First-principles data

LDA run on RhRu2 [P-3m1], (10-11) surface, 11.0 Å film finished: calculated VBM–CBM gap = 0.00 eV
PBE+D3(BJ)+U run on w-BN [P63mc], Si substituting for B, 1 in 18 (remark: doubtful) finished: total magnetic moment per cell = 0.187 μ_B, maximum atom-resolved spin moment = 0.014 μ_B